Simulation summary

With ωB97M-V//PBE0-D3(BJ), we obtain for the gas-phase reaction AlMe2(OEt) → AlHMe2 + MeCHO (remark: not checked against measurements; the saddle lies below the separated products) a Δ‡H at 298 K (one step) of 154.4 kJ mol⁻¹, a one-step Gibbs energy of the transition state relative to the reactants at 298 K and 1 bar of 159 kJ mol⁻¹, a one-step Gibbs energy of the transition state relative to the reactants at 500 K and 1 bar of 160 kJ mol⁻¹ and a one-step Gibbs energy of the transition state relative to the reactants at 700 K and 1 bar of 161 kJ mol⁻¹.